Computed values

When MgPb2S2Se (space group I4/mmm) is calculated with GGA-PBEsol (remark: without LO-TO splitting), the maximum zone-center phonon frequency (no LO-TO splitting) is 266 cm^-1.
When Ca6InGaO2 (space group Fm-3m) (at 1 GPa) is calculated with MACE-MPA-0 (machine-learned potential) (remark: without LO-TO splitting), the maximum zone-center phonon frequency (no LO-TO splitting) is 305 cm^-1.
When trigonal Pd$_2$In$_3$ (space group P$\bar{3}$m1) (-1.6% isotropic strain within the (0001) plane) is calculated with PET-OMat-S (machine-learned potential) (remark: without LO-TO splitting), the maximum zone-center phonon frequency (no LO-TO splitting) is 165 cm^-1.
When tetragonal Y$_4$ZnGe$_3$ (space group P4/mmm) is calculated with GGA-PBEsol (remark: without LO-TO splitting), the maximum zone-center phonon frequency (no LO-TO splitting) is 212 cm^-1.
We ran optPBE-vdW on tetragonal IrPtAl$_2$ (space group P4/mmm) (remark: without LO-TO splitting) and found that its maximum zone-center phonon frequency (no LO-TO splitting) is 312 cm^-1.
When half-Heusler MnCoTe (uniaxial strain ∥ [111]: +3%, transverse dimensions constant) is calculated with r²SCAN (remark: without LO-TO splitting), the maximum zone-center phonon frequency (no LO-TO splitting) is 230 cm^-1.
We ran GGA-PBEsol on orthorhombic ordered Sc$_{0.25}$In$_{0.5}$Al$_{0.25}$N (space group Amm2) (remark: without LO-TO splitting) and found that its maximum zone-center phonon frequency (no LO-TO splitting) is 642 cm^-1.
We ran r²SCAN on HgZn3SeTe3 (space group R3m) (at 1 GPa) (remark: without LO-TO splitting) and found that its maximum zone-center phonon frequency (no LO-TO splitting) is 221 cm^-1.
We ran MACE-MPA-0 (machine-learned potential) on BaZn2O3 (space group Immm) (remark: without LO-TO splitting) and found that its maximum zone-center phonon frequency (no LO-TO splitting) is 481 cm^-1.
We ran r²SCAN on trigonal RuCoPbO$_6$ (space group P312) (at 6 GPa) (remark: without LO-TO splitting) and found that its maximum zone-center phonon frequency (no LO-TO splitting) is 683 cm^-1.
We ran GGA-PBEsol on Cu3Al (space group I4/mmm) (remark: without LO-TO splitting) and found that its maximum zone-center phonon frequency (no LO-TO splitting) is 295 cm^-1.
When rhombohedral NaFePb$_2$O$_6$ (space group R3) is calculated with r²SCAN (remark: without LO-TO splitting), the maximum zone-center phonon frequency (no LO-TO splitting) is 610 cm^-1.
When tetragonal Ru$_2$TiCN$_2$ (space group I4/mmm) is calculated with PET-OMat-S (machine-learned potential) (remark: without LO-TO splitting), the maximum zone-center phonon frequency (no LO-TO splitting) is 784 cm^-1.
We ran vdW-DF-C09 on cubic RuAl$_2$ (space group Fm$\bar{3}$m) (remark: without LO-TO splitting) and found that its maximum zone-center phonon frequency (no LO-TO splitting) is 329 cm^-1.
We ran PET-MAD-S 1.6+D3(BJ) (machine-learned potential) on AlAsO4 (space group Cmmm) (remark: without LO-TO splitting) and found that its maximum zone-center phonon frequency (no LO-TO splitting) is 858 cm^-1.
We ran PET-OMAD-S (machine-learned potential) on orthorhombic K$_2$AuBi (space group Cmcm) (remark: without LO-TO splitting) and found that its maximum zone-center phonon frequency (no LO-TO splitting) is 154 cm^-1.